Relaxed structures from a DFT study of Re at the coincidence interface of Mo(110) with two sheets of graphene

They can include metastable forms and reference structures, such as a clean host or a free molecule. Learned potentials proposed many of the starting structures, and made any amorphous part.

A periodic cell (C88Mo95Re), relaxed in r2SCAN+rVV10 with the first 60 atoms held:
184
Lattice="1.8149 10.2666 0 -9.9819 5.1333 0 1.5356 -0.8638 19.158" pbc="T T T"
C -5.473 10.73 13.515
C -4.086 11.024 13.556
C -4.894 8.398 13.664
C -3.52 8.694 13.7
C -5.863 9.403 13.68
C -3.122 10.023 13.72
C -6.438 11.729 13.681
C -6.036 13.057 13.738
C -4.665 13.352 13.743
C -3.699 12.345 13.768
C -5.284 7.086 13.942
C -6.088 4.4 14.004
C 2.191 6.304 14.019
C -2.564 7.698 13.98
C -7.204 9.109 14.049
C -6.99 14.052 14.034
C -4.173 2.376 14.132
C -4.732 4.732 14.127
C -8.411 5.111 14.133
C -7.046 5.419 14.098
C -4.325 6.07 14.054
C -2.96 6.374 14.087
C -6.639 6.76 14.107
C -1.772 10.313 14.091
C 1.794 4.966 14.169
C 1.209 7.289 14.19
C -7.604 7.77 14.231
C -1.184 7.99 14.183
C 1.611 8.627 14.218
C -0.783 9.33 14.216
C 0.599 0.989 14.321
C -1.795 1.696 14.327
C 0.995 2.318 14.279
C -3.769 3.719 14.279
C -2.386 4.034 14.284
C 0.403 4.657 14.289
C -1.989 5.363 14.285
C -0.193 6.996 14.263
C 0.618 9.624 14.3
C -1.373 11.651 14.26
C -0.797 0.695 14.408
C -1.396 3.029 14.396
C 0.005 3.324 14.389
C -0.593 5.658 14.356
Mo -6.158 7.075 16.447
Mo 1.085 1.962 16.542
Mo -7.962 4.524 16.469
Mo -5.227 4.489 16.457
Mo -2.489 4.467 16.54
Mo -3.43 7.044 16.461
Mo 2.043 7.047 16.482
Mo -0.707 7.073 16.534
Mo -7.042 9.609 16.457
Mo -4.327 9.641 16.536
Mo -1.64 9.649 16.503
Mo 1.114 9.608 16.546
Mo -5.235 12.199 16.531
Mo -2.529 12.222 16.48
Mo -1.604 1.899 16.568
Mo 0.206 4.518 16.552
Mo -0.417 2.798 1.747
Mo -9.494 5.363 1.74
Mo -6.779 5.371 1.731
Mo -4.058 5.372 1.744
Mo -1.323 5.366 1.75
Mo -7.678 7.929 1.733
Mo -4.963 7.937 1.736
Mo -2.23 7.929 1.744
Mo 0.488 7.933 1.743
Mo -8.586 10.5 1.74
Mo -5.871 10.499 1.733
Mo -3.143 10.495 1.743
Mo -0.423 10.5 1.749
Mo -6.775 13.066 1.732
Mo -4.058 13.066 1.733
Mo -3.147 2.802 1.752
Mo -1.33 1.519 3.976
Mo -7.68 4.087 3.959
Mo -4.958 4.094 3.961
Mo -2.238 4.09 3.981
Mo 0.484 4.085 3.97
Mo -8.59 6.65 3.966
Mo -3.139 6.646 3.97
Mo -5.867 6.653 3.964
Mo -0.422 6.652 3.977
Mo -6.778 9.219 3.958
Mo -4.045 9.213 3.959
Mo -1.322 9.21 3.973
Mo 1.392 9.221 3.968
Mo -7.688 11.791 3.964
Mo -4.955 11.789 3.952
Mo -2.232 11.788 3.965
Mo -5.866 10.514 6.136
Mo 0.487 0.227 6.202
Mo -3.135 2.823 6.197
Mo -0.424 2.787 6.212
Mo -6.778 5.372 6.184
Re -4.062 5.383 6.194
Mo -1.342 5.363 6.224
Mo 1.375 5.363 6.192
Mo -7.702 7.925 6.188
Mo -4.956 7.935 6.152
Mo -2.239 7.917 6.216
Mo 0.486 7.938 6.229
Mo -3.117 10.514 6.171
Mo -0.402 10.495 6.207
Mo -6.776 13.076 6.162
Mo -4.027 13.097 6.172
Mo -1.333 1.519 8.321
Mo -7.688 4.118 8.344
Mo -2.232 4.079 8.32
Mo -5.855 6.641 8.315
Mo -6.763 9.202 8.304
Mo -4.076 9.255 8.304
Mo -7.651 11.757 8.33
Mo -4.953 11.831 8.289
Mo -4.928 4.075 8.354
Mo 0.48 4.106 8.413
Mo -0.412 6.637 8.423
Mo -8.61 6.67 8.394
Mo -3.139 6.67 8.396
Mo -1.346 9.228 8.393
Mo 1.382 9.187 8.402
Mo -2.215 11.769 8.372
C -6.513 10.403 10.444
C -5.109 10.697 10.43
C -5.915 8.069 10.46
C -4.515 8.366 10.521
C -6.912 9.069 10.547
C -4.116 9.692 10.533
C -2.726 10.01 10.534
C -4.709 12.029 10.518
C -5.708 13.033 10.486
C -7.124 4.102 10.595
C -5.72 4.396 10.636
C -5.319 5.736 10.637
C 1.103 5.956 10.625
C -6.315 6.73 10.577
C -7.499 11.409 10.584
C -3.313 12.34 10.596
C -7.103 12.741 10.578
C -7.713 6.435 10.72
C -3.538 7.353 10.693
C -2.169 7.658 10.718
C -8.301 8.757 10.687
C -1.76 9 10.695
C -2.323 11.352 10.713
C -4.73 3.411 10.764
C 0.699 4.616 10.801
C -8.111 5.097 10.75
C -3.933 6.028 10.802
C 0.143 6.972 10.753
C 0.553 8.31 10.826
C 1.915 8.618 10.815
C 1.288 2.289 10.887
C -1.214 6.64 10.867
C -0.406 9.328 10.89
C 2.316 9.938 10.98
C -3.378 3.704 11.125
C -2.979 5.032 11.11
C -0.986 11.646 11.112
C -0.456 0.665 11.244
C -0.641 4.324 11.172
C -1.609 5.33 11.155
C -0.019 10.64 11.177
C -0.058 1.998 11.252
C -2.417 2.704 11.317
C -1.029 3 11.372
Mo -6.164 3.218 18.648
Mo -7.05 5.781 18.643
Mo -4.332 5.792 18.639
Mo -5.224 8.354 18.643
Mo 0.213 0.65 18.711
Mo -3.447 3.213 18.681
Mo -0.699 3.218 18.723
Mo 2.048 3.226 18.676
Mo -1.609 5.786 18.701
Mo 1.134 5.792 18.677
Mo -2.513 8.34 18.672
Mo 0.206 8.346 18.684
Mo 2.923 8.356 18.674
Mo -6.143 10.931 18.653
Mo -3.434 10.905 18.666
Mo -0.722 10.904 18.689

A periodic cell (C88Mo95Re), relaxed in r2SCAN+rVV10 with the first 60 atoms held:
184
Lattice="1.8149 10.2666 0 -9.9819 5.1333 0 1.5356 -0.8638 19.158" pbc="T T T"
C -5.473 10.73 13.515
C -4.086 11.024 13.556
C -4.894 8.398 13.664
C -3.52 8.694 13.7
C -5.863 9.403 13.68
C -3.122 10.023 13.72
C -6.438 11.729 13.681
C -6.036 13.057 13.738
C -4.665 13.352 13.743
C -3.699 12.345 13.768
C -5.284 7.086 13.942
C -6.088 4.4 14.004
C 2.191 6.304 14.019
C -2.564 7.698 13.98
C -7.204 9.109 14.049
C -6.99 14.052 14.034
C -4.173 2.376 14.132
C -4.732 4.732 14.127
C -8.411 5.111 14.133
C -7.046 5.419 14.098
C -4.325 6.07 14.054
C -2.96 6.374 14.087
C -6.639 6.76 14.107
C -1.772 10.313 14.091
C 1.794 4.966 14.169
C 1.209 7.289 14.19
C -7.604 7.77 14.231
C -1.184 7.99 14.183
C 1.611 8.627 14.218
C -0.783 9.33 14.216
C 0.599 0.989 14.321
C -1.795 1.696 14.327
C 0.995 2.318 14.279
C -3.769 3.719 14.279
C -2.386 4.034 14.284
C 0.403 4.657 14.289
C -1.989 5.363 14.285
C -0.193 6.996 14.263
C 0.618 9.624 14.3
C -1.373 11.651 14.26
C -0.797 0.695 14.408
C -1.396 3.029 14.396
C 0.005 3.324 14.389
C -0.593 5.658 14.356
Mo -6.158 7.075 16.447
Mo 1.085 1.962 16.542
Mo -7.962 4.524 16.469
Mo -5.227 4.489 16.457
Mo -2.489 4.467 16.54
Mo -3.43 7.044 16.461
Mo 2.043 7.047 16.482
Mo -0.707 7.073 16.534
Mo -7.042 9.609 16.457
Mo -4.327 9.641 16.536
Mo -1.64 9.649 16.503
Mo 1.114 9.608 16.546
Mo -5.235 12.199 16.531
Mo -2.529 12.222 16.48
Mo -1.604 1.899 16.568
Mo 0.206 4.518 16.552
Mo -0.41 2.796 1.743
Mo -9.491 5.364 1.74
Mo -6.78 5.374 1.732
Mo -4.056 5.373 1.744
Mo -1.32 5.367 1.749
Mo -7.677 7.934 1.725
Mo -4.962 7.939 1.734
Mo -2.229 7.929 1.747
Mo 0.49 7.933 1.74
Mo -8.584 10.502 1.738
Mo -5.869 10.502 1.733
Mo -3.142 10.497 1.745
Mo -0.419 10.501 1.749
Mo -6.774 13.069 1.734
Mo -4.057 13.071 1.742
Mo -3.141 2.8 1.756
Mo -1.316 1.516 3.983
Mo -7.682 4.093 3.966
Mo -4.957 4.095 3.962
Mo -2.225 4.088 3.974
Mo 0.489 4.086 3.968
Mo -8.589 6.652 3.965
Mo -5.87 6.659 3.958
Mo -3.135 6.651 3.968
Mo -0.415 6.657 3.976
Mo -6.779 9.219 3.957
Mo -4.042 9.216 3.958
Mo -1.315 9.216 3.974
Mo 1.397 9.226 3.97
Mo -7.685 11.794 3.966
Mo -4.957 11.789 3.954
Mo -2.227 11.789 3.968
Mo -5.866 10.499 6.137
Re 0.503 0.228 6.211
Mo -3.131 2.826 6.196
Mo -0.42 2.79 6.212
Mo -6.775 5.376 6.184
Mo -4.047 5.382 6.187
Mo -1.336 5.38 6.222
Mo 1.372 5.366 6.193
Mo -7.706 7.919 6.188
Mo -4.954 7.936 6.154
Mo -2.224 7.935 6.215
Mo 0.5 7.956 6.23
Mo -3.12 10.517 6.17
Mo -0.397 10.511 6.208
Mo -6.774 13.077 6.161
Mo -4.032 13.091 6.173
Mo -1.323 1.52 8.308
Mo -7.695 4.127 8.335
Mo -2.223 4.081 8.331
Mo -5.863 6.65 8.323
Mo -6.765 9.203 8.305
Mo -4.071 9.262 8.305
Mo -7.645 11.764 8.33
Mo -4.954 11.831 8.289
Mo -4.929 4.085 8.353
Mo 0.485 4.112 8.413
Mo -0.402 6.649 8.421
Mo -8.611 6.68 8.394
Mo -3.137 6.685 8.4
Mo -1.337 9.241 8.395
Mo 1.383 9.201 8.399
Mo -2.211 11.775 8.372
C -6.505 10.401 10.446
C -5.101 10.695 10.431
C -5.907 8.066 10.468
C -4.507 8.363 10.526
C -6.904 9.067 10.55
C -4.108 9.69 10.537
C -2.719 10.008 10.539
C -4.701 12.027 10.517
C -5.7 13.03 10.475
C -7.116 4.1 10.582
C -5.712 4.393 10.641
C -5.312 5.733 10.642
C 1.11 5.954 10.624
C -6.306 6.728 10.584
C -7.491 11.407 10.583
C -3.305 12.338 10.6
C -7.095 12.738 10.571
C -8.104 5.094 10.738
C -7.705 6.433 10.71
C 0.15 6.969 10.748
C -3.531 7.351 10.7
C -2.162 7.657 10.723
C -8.294 8.754 10.683
C -1.753 8.998 10.698
C -2.315 11.349 10.716
C -4.723 3.409 10.771
C 0.707 4.614 10.799
C -3.925 6.026 10.804
C 0.56 8.308 10.818
C 1.922 8.616 10.804
C 1.294 2.285 10.876
C -1.207 6.638 10.864
C -0.399 9.327 10.888
C 2.323 9.936 10.973
C -3.371 3.7 11.126
C -2.971 5.029 11.106
C -1.601 5.327 11.15
C -0.978 11.642 11.118
C -0.448 0.661 11.243
C -0.051 1.995 11.247
C -0.634 4.32 11.166
C -0.011 10.637 11.181
C -2.41 2.7 11.32
C -1.022 2.997 11.368
Mo -6.163 3.218 18.649
Mo -7.048 5.781 18.642
Mo -4.33 5.792 18.638
Mo -5.223 8.355 18.643
Mo 0.214 0.65 18.711
Mo -3.446 3.213 18.683
Mo -0.698 3.219 18.723
Mo 2.048 3.227 18.674
Mo -1.608 5.786 18.702
Mo 1.135 5.794 18.678
Mo -2.511 8.341 18.672
Mo 0.206 8.348 18.684
Mo 2.924 8.356 18.674
Mo -6.141 10.932 18.652
Mo -3.433 10.905 18.666
Mo -0.722 10.906 18.691

A periodic cell (C88Mo95Re), relaxed in r2SCAN+rVV10 with the first 60 atoms held:
184
Lattice="1.8149 10.2666 0 -9.9819 5.1333 0 1.5356 -0.8638 19.158" pbc="T T T"
C -5.473 10.73 13.515
C -4.086 11.024 13.556
C -4.894 8.398 13.664
C -3.52 8.694 13.7
C -5.863 9.403 13.68
C -3.122 10.023 13.72
C -6.438 11.729 13.681
C -6.036 13.057 13.738
C -4.665 13.352 13.743
C -3.699 12.345 13.768
C -5.284 7.086 13.942
C -6.088 4.4 14.004
C 2.191 6.304 14.019
C -2.564 7.698 13.98
C -7.204 9.109 14.049
C -6.99 14.052 14.034
C -4.173 2.376 14.132
C -4.732 4.732 14.127
C -8.411 5.111 14.133
C -7.046 5.419 14.098
C -4.325 6.07 14.054
C -2.96 6.374 14.087
C -6.639 6.76 14.107
C -1.772 10.313 14.091
C 1.794 4.966 14.169
C 1.209 7.289 14.19
C -7.604 7.77 14.231
C -1.184 7.99 14.183
C 1.611 8.627 14.218
C -0.783 9.33 14.216
C 0.599 0.989 14.321
C -1.795 1.696 14.327
C 0.995 2.318 14.279
C -3.769 3.719 14.279
C -2.386 4.034 14.284
C 0.403 4.657 14.289
C -1.989 5.363 14.285
C -0.193 6.996 14.263
C 0.618 9.624 14.3
C -1.373 11.651 14.26
C -0.797 0.695 14.408
C -1.396 3.029 14.396
C 0.005 3.324 14.389
C -0.593 5.658 14.356
Mo -6.158 7.075 16.447
Mo 1.085 1.962 16.542
Mo -7.962 4.524 16.469
Mo -5.227 4.489 16.457
Mo -2.489 4.467 16.54
Mo -3.43 7.044 16.461
Mo 2.043 7.047 16.482
Mo -0.707 7.073 16.534
Mo -7.042 9.609 16.457
Mo -4.327 9.641 16.536
Mo -1.64 9.649 16.503
Mo 1.114 9.608 16.546
Mo -5.235 12.199 16.531
Mo -2.529 12.222 16.48
Mo -1.604 1.899 16.568
Mo 0.206 4.518 16.552
Mo -3.144 2.803 1.748
Mo -0.413 2.797 1.742
Mo -9.493 5.363 1.74
Mo -6.78 5.372 1.731
Mo -4.058 5.373 1.742
Mo -1.321 5.368 1.75
Mo -7.68 7.932 1.729
Mo -4.965 7.938 1.731
Mo -2.232 7.929 1.749
Mo 0.487 7.936 1.749
Mo -8.586 10.502 1.74
Mo -5.869 10.5 1.734
Mo -3.143 10.496 1.745
Mo -0.423 10.501 1.749
Mo -6.772 13.066 1.737
Mo -4.056 13.068 1.738
Mo -1.327 1.519 3.975
Mo -7.678 4.087 3.961
Mo -4.958 4.093 3.96
Mo -2.232 4.084 3.973
Mo 0.485 4.085 3.968
Mo -3.138 6.65 3.969
Mo -8.59 6.653 3.964
Mo -5.87 6.661 3.958
Mo -0.422 6.654 3.979
Mo -6.779 9.221 3.959
Mo -4.044 9.218 3.96
Mo -1.325 9.219 3.982
Mo 1.392 9.224 3.972
Mo -7.686 11.791 3.969
Mo -4.95 11.784 3.96
Mo -2.231 11.788 3.964
Mo -5.866 10.508 6.137
Mo 0.5 0.229 6.203
Mo -3.14 2.814 6.199
Mo -0.426 2.788 6.213
Mo -6.777 5.382 6.184
Mo -4.056 5.38 6.187
Mo -1.341 5.358 6.223
Mo 1.365 5.365 6.196
Mo -7.702 7.929 6.189
Mo -4.949 7.944 6.154
Mo -2.232 7.931 6.214
Mo 0.488 7.942 6.23
Re -3.113 10.517 6.173
Mo -0.404 10.508 6.209
Mo -6.775 13.077 6.163
Mo -4.03 13.088 6.17
Mo -1.33 1.514 8.322
Mo -7.682 4.117 8.344
Mo -2.229 4.076 8.334
Mo -5.863 6.653 8.323
Mo -6.76 9.204 8.308
Mo -4.077 9.262 8.301
Mo -7.646 11.759 8.329
Mo -4.942 11.827 8.282
Mo -4.931 4.083 8.354
Mo 0.483 4.108 8.416
Mo -0.413 6.642 8.422
Mo -8.611 6.677 8.399
Mo -3.142 6.679 8.396
Mo -1.354 9.236 8.383
Mo 1.378 9.192 8.397
Mo -2.217 11.772 8.373
C -6.491 10.393 10.45
C -5.087 10.686 10.426
C -5.893 8.058 10.468
C -4.493 8.354 10.521
C -4.094 9.681 10.529
C -2.704 10 10.53
C -4.686 12.018 10.51
C -5.685 13.022 10.476
C -7.101 4.092 10.591
C -5.697 4.385 10.644
C -5.297 5.725 10.639
C 1.126 5.947 10.628
C -6.293 6.72 10.586
C -6.89 9.06 10.555
C -7.476 11.4 10.585
C -3.291 12.33 10.6
C -7.081 12.731 10.575
C -7.689 6.424 10.726
C 0.167 6.963 10.748
C -3.516 7.343 10.693
C -2.146 7.649 10.708
C -8.278 8.746 10.691
C -1.737 8.991 10.687
C -2.3 11.342 10.713
C -4.708 3.401 10.77
C 0.723 4.607 10.803
C -8.088 5.086 10.754
C -3.91 6.018 10.798
C 0.576 8.301 10.827
C 1.938 8.608 10.817
C 1.311 2.278 10.891
C -1.191 6.63 10.856
C -0.383 9.319 10.884
C 2.34 9.927 10.988
C -3.355 3.693 11.124
C -2.955 5.022 11.102
C -1.586 5.32 11.145
C -0.962 11.635 11.112
C -0.618 4.313 11.167
C 0.004 10.63 11.177
C -0.432 0.653 11.25
C -0.035 1.987 11.255
C -2.394 2.693 11.317
C -1.006 2.989 11.371
Mo -6.164 3.217 18.649
Mo -7.049 5.78 18.642
Mo -4.331 5.792 18.639
Mo -5.224 8.356 18.642
Mo 0.214 0.649 18.71
Mo -3.448 3.213 18.681
Mo -0.699 3.219 18.722
Mo 2.047 3.227 18.675
Mo -1.609 5.786 18.701
Mo 1.134 5.794 18.678
Mo -2.512 8.34 18.672
Mo 0.206 8.347 18.685
Mo 2.924 8.355 18.675
Mo -6.143 10.932 18.654
Mo -3.434 10.905 18.666
Mo -0.723 10.905 18.689

A periodic cell (C88Mo95Re), relaxed in r2SCAN+rVV10 with the first 60 atoms held:
184
Lattice="1.8149 10.2666 0 -9.9819 5.1333 0 1.5356 -0.8638 19.158" pbc="T T T"
C -5.473 10.73 13.515
C -4.086 11.024 13.556
C -4.894 8.398 13.664
C -3.52 8.694 13.7
C -5.863 9.403 13.68
C -3.122 10.023 13.72
C -6.438 11.729 13.681
C -6.036 13.057 13.738
C -4.665 13.352 13.743
C -3.699 12.345 13.768
C -5.284 7.086 13.942
C -6.088 4.4 14.004
C 2.191 6.304 14.019
C -2.564 7.698 13.98
C -7.204 9.109 14.049
C -6.99 14.052 14.034
C -4.173 2.376 14.132
C -4.732 4.732 14.127
C -8.411 5.111 14.133
C -7.046 5.419 14.098
C -4.325 6.07 14.054
C -2.96 6.374 14.087
C -6.639 6.76 14.107
C -1.772 10.313 14.091
C 1.794 4.966 14.169
C 1.209 7.289 14.19
C -7.604 7.77 14.231
C -1.184 7.99 14.183
C 1.611 8.627 14.218
C -0.783 9.33 14.216
C 0.599 0.989 14.321
C -1.795 1.696 14.327
C 0.995 2.318 14.279
C -3.769 3.719 14.279
C -2.386 4.034 14.284
C 0.403 4.657 14.289
C -1.989 5.363 14.285
C -0.193 6.996 14.263
C 0.618 9.624 14.3
C -1.373 11.651 14.26
C -0.797 0.695 14.408
C -1.396 3.029 14.396
C 0.005 3.324 14.389
C -0.593 5.658 14.356
Mo -6.158 7.075 16.447
Mo 1.085 1.962 16.542
Mo -7.962 4.524 16.469
Mo -5.227 4.489 16.457
Mo -2.489 4.467 16.54
Mo -3.43 7.044 16.461
Mo 2.043 7.047 16.482
Mo -0.707 7.073 16.534
Mo -7.042 9.609 16.457
Mo -4.327 9.641 16.536
Mo -1.64 9.649 16.503
Mo 1.114 9.608 16.546
Mo -5.235 12.199 16.531
Mo -2.529 12.222 16.48
Mo -1.604 1.899 16.568
Mo 0.206 4.518 16.552
Mo -3.144 2.801 1.75
Mo -0.415 2.797 1.743
Mo -9.494 5.363 1.739
Mo -6.783 5.373 1.728
Mo -4.059 5.372 1.744
Mo -1.323 5.367 1.749
Mo -7.681 7.932 1.731
Mo -4.964 7.938 1.733
Mo -2.232 7.927 1.748
Mo 0.487 7.935 1.744
Mo -8.588 10.501 1.738
Mo -5.872 10.5 1.73
Mo -3.144 10.496 1.743
Mo -0.423 10.499 1.75
Mo -6.776 13.067 1.732
Mo -4.058 13.067 1.735
Mo -4.958 4.099 3.949
Mo -1.327 1.52 3.977
Mo -7.679 4.087 3.959
Mo -2.232 4.086 3.974
Mo 0.483 4.086 3.97
Mo -8.592 6.651 3.965
Mo -5.874 6.658 3.959
Mo -3.137 6.65 3.97
Mo -0.421 6.653 3.979
Mo -6.784 9.216 3.951
Mo -4.048 9.215 3.958
Mo -1.322 9.216 3.976
Mo 1.395 9.221 3.973
Mo -7.688 11.79 3.964
Mo -4.957 11.787 3.951
Mo -2.234 11.791 3.965
Mo -5.873 10.501 6.131
Mo 0.491 0.228 6.205
Mo -3.138 2.823 6.199
Mo -0.426 2.792 6.214
Mo -6.783 5.372 6.187
Mo -4.059 5.377 6.188
Mo -1.341 5.367 6.229
Mo 1.372 5.368 6.199
Mo -7.706 7.929 6.194
Mo -4.958 7.936 6.153
Mo -2.232 7.929 6.218
Mo 0.488 7.942 6.231
Mo -3.117 10.516 6.174
Mo -0.404 10.509 6.209
Mo -6.775 13.074 6.166
Mo -4.029 13.091 6.169
Re -4.947 11.83 8.214
Mo -1.326 1.519 8.323
Mo -7.697 4.112 8.345
Mo -2.234 4.083 8.338
Mo -5.869 6.646 8.324
Mo -6.753 9.21 8.314
Mo -4.082 9.264 8.302
Mo -7.65 11.765 8.327
Mo -4.946 4.074 8.357
Mo 0.488 4.11 8.42
Mo -0.412 6.642 8.432
Mo -8.62 6.679 8.407
Mo -3.15 6.677 8.397
Mo -1.343 9.227 8.397
Mo 1.377 9.199 8.386
Mo -2.207 11.773 8.373
C -5.078 10.633 10.391
C -4.671 11.974 10.435
C -5.883 8.007 10.468
C -4.482 8.302 10.512
C -4.084 9.633 10.525
C -2.694 9.952 10.54
C -6.48 10.341 10.469
C -5.678 12.976 10.482
C -7.092 4.041 10.599
C -5.686 4.334 10.642
C -5.286 5.673 10.63
C 1.137 5.899 10.633
C -6.283 6.67 10.584
C -6.879 9.01 10.564
C -7.463 11.35 10.589
C -3.277 12.279 10.627
C -7.07 12.682 10.594
C -7.679 6.375 10.726
C -3.506 7.292 10.694
C -2.135 7.6 10.709
C -8.269 8.697 10.685
C -1.726 8.944 10.701
C -2.294 11.292 10.744
C -4.7 3.347 10.795
C 0.733 4.558 10.798
C -8.081 5.037 10.76
C -3.9 5.967 10.797
C 0.179 6.916 10.77
C 1.319 2.228 10.884
C -1.18 6.582 10.862
C 0.587 8.251 10.876
C 1.949 8.557 10.852
C -0.374 9.267 10.93
C 2.35 9.876 11.012
C -3.347 3.642 11.14
C -2.946 4.97 11.099
C -1.577 5.27 11.137
C -0.955 11.584 11.145
C -0.609 4.262 11.157
C 0.012 10.578 11.215
C -0.423 0.603 11.271
C -0.027 1.936 11.251
C -2.385 2.643 11.332
C -0.997 2.94 11.369
Mo -6.164 3.218 18.648
Mo -7.05 5.781 18.642
Mo -4.332 5.792 18.639
Mo -5.224 8.355 18.642
Mo 0.212 0.65 18.71
Mo -3.447 3.214 18.681
Mo -0.7 3.219 18.722
Mo 2.047 3.226 18.675
Mo -1.609 5.786 18.701
Mo 1.134 5.793 18.677
Mo -2.512 8.34 18.672
Mo 0.205 8.347 18.683
Mo 2.922 8.356 18.674
Mo -6.143 10.931 18.653
Mo -3.434 10.905 18.664
Mo -0.723 10.905 18.689

A periodic cell (C88Mo95Re), relaxed in r2SCAN+rVV10 with the first 60 atoms held:
184
Lattice="1.8149 10.2666 0 -9.9819 5.1333 0 1.5356 -0.8638 19.158" pbc="T T T"
C -5.473 10.73 13.515
C -4.086 11.024 13.556
C -4.894 8.398 13.664
C -3.52 8.694 13.7
C -5.863 9.403 13.68
C -3.122 10.023 13.72
C -6.438 11.729 13.681
C -6.036 13.057 13.738
C -4.665 13.352 13.743
C -3.699 12.345 13.768
C -5.284 7.086 13.942
C -6.088 4.4 14.004
C 2.191 6.304 14.019
C -2.564 7.698 13.98
C -7.204 9.109 14.049
C -6.99 14.052 14.034
C -4.173 2.376 14.132
C -4.732 4.732 14.127
C -8.411 5.111 14.133
C -7.046 5.419 14.098
C -4.325 6.07 14.054
C -2.96 6.374 14.087
C -6.639 6.76 14.107
C -1.772 10.313 14.091
C 1.794 4.966 14.169
C 1.209 7.289 14.19
C -7.604 7.77 14.231
C -1.184 7.99 14.183
C 1.611 8.627 14.218
C -0.783 9.33 14.216
C 0.599 0.989 14.321
C -1.795 1.696 14.327
C 0.995 2.318 14.279
C -3.769 3.719 14.279
C -2.386 4.034 14.284
C 0.403 4.657 14.289
C -1.989 5.363 14.285
C -0.193 6.996 14.263
C 0.618 9.624 14.3
C -1.373 11.651 14.26
C -0.797 0.695 14.408
C -1.396 3.029 14.396
C 0.005 3.324 14.389
C -0.593 5.658 14.356
Mo -6.158 7.075 16.447
Mo 1.085 1.962 16.542
Mo -7.962 4.524 16.469
Mo -5.227 4.489 16.457
Mo -2.489 4.467 16.54
Mo -3.43 7.044 16.461
Mo 2.043 7.047 16.482
Mo -0.707 7.073 16.534
Mo -7.042 9.609 16.457
Mo -4.327 9.641 16.536
Mo -1.64 9.649 16.503
Mo 1.114 9.608 16.546
Mo -5.235 12.199 16.531
Mo -2.529 12.222 16.48
Mo -1.604 1.899 16.568
Mo 0.206 4.518 16.552
Mo -0.415 2.796 1.744
Mo -9.495 5.364 1.744
Mo -6.779 5.369 1.734
Mo -4.056 5.371 1.744
Mo -1.32 5.367 1.745
Mo -7.68 7.93 1.731
Mo -4.964 7.937 1.736
Mo -2.231 7.927 1.747
Mo 0.489 7.933 1.745
Mo -8.586 10.5 1.739
Mo -5.87 10.499 1.732
Mo -3.144 10.493 1.74
Mo -0.424 10.5 1.749
Mo -6.775 13.066 1.734
Mo -4.055 13.066 1.739
Mo -3.145 2.801 1.753
Mo -1.332 1.523 3.983
Mo -7.68 4.085 3.962
Mo -4.954 4.088 3.966
Mo -2.232 4.083 3.975
Mo 0.483 4.084 3.969
Mo -3.136 6.645 3.969
Mo -0.42 6.649 3.976
Mo -8.592 6.651 3.967
Mo -5.869 6.655 3.959
Mo -6.78 9.22 3.958
Mo -4.043 9.217 3.958
Mo -1.32 9.213 3.974
Mo 1.39 9.222 3.971
Mo -7.687 11.788 3.966
Mo -4.956 11.786 3.954
Mo -2.23 11.788 3.967
Mo -5.865 10.506 6.14
Mo 0.492 0.224 6.204
Re -3.143 2.824 6.207
Mo -0.426 2.788 6.214
Mo -6.778 5.369 6.185
Mo -4.055 5.376 6.184
Mo -1.345 5.355 6.227
Mo 1.369 5.362 6.197
Mo -7.699 7.925 6.185
Mo -4.954 7.943 6.15
Mo -2.227 7.929 6.211
Mo 0.49 7.93 6.228
Mo -3.11 10.523 6.172
Mo -0.401 10.508 6.206
Mo -6.782 13.073 6.165
Mo -4.033 13.085 6.171
Mo -1.333 1.521 8.307
Mo -7.687 4.111 8.345
Mo -4.924 4.071 8.345
Mo -2.226 4.075 8.344
Mo -5.866 6.647 8.318
Mo -6.761 9.199 8.308
Mo -4.071 9.259 8.303
Mo -7.65 11.755 8.339
Mo -4.951 11.827 8.292
Mo 0.487 4.101 8.415
Mo -0.415 6.639 8.422
Mo -8.614 6.672 8.397
Mo -3.146 6.672 8.389
Mo -1.34 9.224 8.393
Mo 1.378 9.196 8.395
Mo -2.21 11.764 8.369
C -5.073 10.651 10.43
C -5.878 8.023 10.46
C -4.478 8.32 10.511
C -4.079 9.648 10.533
C -2.689 9.965 10.542
C -6.476 10.358 10.458
C -4.674 11.984 10.52
C -5.672 12.987 10.494
C -7.088 4.058 10.595
C -5.683 4.35 10.625
C -5.282 5.69 10.612
C 1.142 5.914 10.637
C -6.279 6.686 10.577
C -6.875 9.024 10.553
C -7.461 11.365 10.597
C -3.277 12.293 10.603
C -7.066 12.696 10.598
C -7.675 6.389 10.718
C -3.5 7.309 10.678
C -2.129 7.615 10.701
C -8.264 8.71 10.674
C -1.72 8.958 10.702
C -2.286 11.306 10.723
C -4.694 3.364 10.757
C 0.739 4.572 10.791
C -8.074 5.051 10.761
C -3.894 5.983 10.764
C -1.174 6.597 10.848
C 0.184 6.93 10.765
C 1.954 8.571 10.849
C 1.323 2.241 10.875
C 0.592 8.265 10.87
C -0.368 9.282 10.927
C 2.355 9.891 11.011
C -3.34 3.656 11.101
C -0.604 4.274 11.139
C -2.938 4.983 11.06
C -1.571 5.282 11.111
C -0.949 11.598 11.132
C -0.021 1.951 11.248
C 0.018 10.593 11.212
C -0.417 0.617 11.272
C -2.379 2.657 11.311
C -0.992 2.953 11.356
Mo -7.049 5.78 18.644
Mo -4.331 5.792 18.639
Mo -5.223 8.354 18.643
Mo 0.213 0.649 18.711
Mo -6.164 3.217 18.65
Mo -3.447 3.213 18.682
Mo -0.699 3.218 18.721
Mo 2.048 3.225 18.674
Mo -1.609 5.786 18.701
Mo 1.135 5.792 18.678
Mo -2.512 8.339 18.673
Mo 0.207 8.346 18.684
Mo 2.923 8.356 18.675
Mo -6.143 10.931 18.653
Mo -3.435 10.905 18.664
Mo -0.723 10.905 18.689
